Within r2SCAN, tetragonal (P42/nmc) ZrO2 with Mg on 3.12% of the cation sites and compensating vacancies on 1.56% of the O sites (clamped to the polar phase's (001) plane at 0% biaxial strain, in its own lowest orientation, one quasi-random Zr31MgO63 cell) (remark: the same calculation in r2SCAN+rVV10 missed its lab check) is found to have a mean static permittivity (at fixed strain) of 61.8, a static permittivity normal to the film (at fixed strain, with its fourfold axis in the film's plane) of 83.0, a lowest principal static permittivity (at fixed strain) of 18.6, a middle principal static permittivity (at fixed strain) of 78.4 and a highest principal static permittivity (at fixed strain) of 88.5.
Within r2SCAN+rVV10, monoclinic (P21/c) ZrO2 with Gd on 12.5% of the cation sites and F on 6.25% of the anion sites (stress-free, one quasi-random Zr28Gd4O60F4 cell) is found to have a mean static permittivity (at fixed strain) of 18.9, a lowest principal static permittivity (at fixed strain) of 16.0, a middle principal static permittivity (at fixed strain) of 20.0 and a highest principal static permittivity (at fixed strain) of 20.8.
tetragonal P42/nmc HfO₂ with Ca substituting 3.12% of the cation sites and charge-compensating vacancies on 1.56% of the O sites (epitaxial constraint: polar phase (001), biaxial strain -3%, orientation of lowest energy for this phase, 1 SQS, Hf₃₁CaO₆₃) was studied in PBEsol (remark: the same calculation in r2SCAN+rVV10 missed its lab check), where its mean static permittivity (at fixed strain) equals 59.7, its static permittivity normal to the film (at fixed strain, with its fourfold axis along the film's normal) equals 19.2, its lowest principal static permittivity (at fixed strain) equals 19.1, its middle principal static permittivity (at fixed strain) equals 61.1 and its highest principal static permittivity (at fixed strain) equals 99.1.
Within HSE06, Si-substituted Pca2₁ ZrO₂, 6.25% of cation sites (fully relaxed, single Zr₃₀Si₂O₆₄ SQS) (remark: the polar phase is strongly distorted) is found to have a mean static permittivity (at fixed strain) of 26.8, a static permittivity along the long axis a (at fixed strain) of 19.8, a static permittivity along b (at fixed strain) of 29.4 and a static permittivity along the polar axis c (at fixed strain) of 31.2.
tetragonal HfO₂:Si (P42/nmc, Si at 6.25% of cations) (epitaxial constraint: polar phase (111), biaxial strain -1%, orientation of lowest energy for this phase, 1 SQS, Hf₃₀Si₂O₆₄) was studied in LDA (remark: the same calculation in r2SCAN+rVV10 missed its lab check; the tetragonal cell is distorted, and is tetragonal only on average; linear only in small fields; functionals disagree widely), where its mean static permittivity (at fixed strain) equals 48.1, its static permittivity normal to the film (at fixed strain, with its fourfold axis at about 55° to the film's normal) equals 76.3, its lowest principal static permittivity (at fixed strain) equals 19.6, its middle principal static permittivity (at fixed strain) equals 36.2 and its highest principal static permittivity (at fixed strain) equals 88.6.
HfO₂ in the monoclinic P21/c phase with Zr on 50% of cation sites, the dopants occupying adjacent cation planes in turn, planes perpendicular to the polar-phase b axis (variable-cell relaxation to zero stress, Hf₁₆Zr₁₆O₆₄ supercell) was studied in PBEsol, where its mean static permittivity (at fixed strain) equals 19.4, its lowest principal static permittivity (at fixed strain) equals 15.9, its middle principal static permittivity (at fixed strain) equals 20.1 and its highest principal static permittivity (at fixed strain) equals 22.2.
Within PBEsol, polar orthorhombic (Pca21) Hf0.5Zr0.5O2 with Ga on 6.25% of the cation sites and compensating vacancies on 1.56% of the O sites ((111) film at -1% biaxial strain, one quasi-random Hf15Zr15Ga2O63 cell) (remark: not checked against measurements) is found to have a mean static permittivity (at fixed strain) of 26.8, a static permittivity normal to the film (at fixed strain) of 28.8, a mean optical permittivity of 5.27, a static permittivity along the long axis a (at fixed strain) of 21.1, a static permittivity along b (at fixed strain) of 26.8 and a static permittivity along the polar axis c (at fixed strain) of 32.5.
Within PBEsol, ZrO₂ (Pca2₁) ((011) layer biaxially strained by -3%) (remark: not checked against measurements) is found to have a mean static permittivity (at fixed strain) of 25.6, a static permittivity normal to the film (at fixed strain) of 27.2, a mean optical permittivity of 5.54, a static permittivity along the long axis a (at fixed strain) of 20.8, a static permittivity along b (at fixed strain) of 27.5 and a static permittivity along the polar axis c (at fixed strain) of 28.3.
Within PBEsol, tetragonal P42/nmc ZrO₂ with Gd substituting 6.25% of the cation sites and charge-compensating vacancies on 1.56% of the O sites (epitaxial constraint: polar phase (111), biaxial strain -3%, orientation of lowest energy for this phase, 1 SQS, Zr₃₀Gd₂O₆₃) (remark: the same calculation in r2SCAN+rVV10 missed its lab check; the tetragonal cell is distorted, and is tetragonal only on average) is found to have a mean static permittivity (at fixed strain) of 26.0, a static permittivity normal to the film (at fixed strain, with its fourfold axis at about 55° to the film's normal) of 21.8, a lowest principal static permittivity (at fixed strain) of 18.8, a middle principal static permittivity (at fixed strain) of 23.8 and a highest principal static permittivity (at fixed strain) of 35.5.
monoclinic (P21/c) HfO2 with Pb on 3.12% of the cation sites and compensating vacancies on 1.56% of the O sites (stress-free, one quasi-random Hf31PbO63 cell) was studied in PBEsol, where its mean static permittivity (at fixed strain) equals 18.9, its lowest principal static permittivity (at fixed strain) equals 15.7, its middle principal static permittivity (at fixed strain) equals 19.8 and its highest principal static permittivity (at fixed strain) equals 21.1.
Within r2SCAN, P42/nmc tetragonal HfO₂:(Sc,H), Sc on 3.12% of cation sites, H on 1.56% of anion sites (fully relaxed, single Hf₃₁ScO₆₃H SQS) (remark: the same calculation in r2SCAN+rVV10 missed its lab check; functionals disagree widely) is found to have a mean static permittivity (at fixed strain) of 118.5, a lowest principal static permittivity (at fixed strain) of 17.2, a middle principal static permittivity (at fixed strain) of 160.8 and a highest principal static permittivity (at fixed strain) of 177.7.
tetragonal (P42/nmc) Hf0.5Zr0.5O2 with Bi on 12.5% of the cation sites and compensating vacancies on 3.12% of the O sites (stress-free, one quasi-random Hf14Zr14Bi4O62 cell) was studied in r2SCAN (remark: the same calculation in r2SCAN+rVV10 missed its lab check; the tetragonal cell is distorted, and is tetragonal only on average), where its mean static permittivity (at fixed strain) equals 37.0, its lowest principal static permittivity (at fixed strain) equals 23.4, its middle principal static permittivity (at fixed strain) equals 38.8 and its highest principal static permittivity (at fixed strain) equals 48.8.